Calculated properties

compound	space group	case	method	remark	result
PbZrO3	Pbam	interstitial Pb, in the growth that favours it most	r2SCAN with HSE06 band edges	-	defect formation energy at the valence band maximum (q = +2) 0.16 eV
ordered Hf₀.₇₅Ti₀.₂₅O₂	I-42m, no. 121	Ti on the Hf site, 4d site at (0, 0.5, 0.25), at the chemical potential limit giving the lowest defect formation energy	r2SCAN with HSE06 band edges	further charges may be stable	defect formation energy at the valence band maximum (q = 0) 0.09 eV; defect formation energy at the valence band maximum (q = -1) 4.32 eV
orthorhombic BiO₄V	-	Sn replacing Bi, in the growth regime where the defect forms most readily	r2SCAN with HSE06 band edges	-	defect formation energy at the valence band maximum (q = +1) -0.88 eV; defect formation energy at the valence band maximum (q = 0) 1.79 eV
Ba₃O₁₈P₄V₂	P-1, no. 2	Mn replacing vanadium, atomic chemical potentials pinned by the products of host decomposition	r2SCAN with HSE06 band edges	further charges may be stable	defect formation energy at the valence band maximum (q = +2) 1.25 eV; defect formation energy at the valence band maximum (q = 0) 1.64 eV; defect formation energy at the valence band maximum (q = -1) 3.51 eV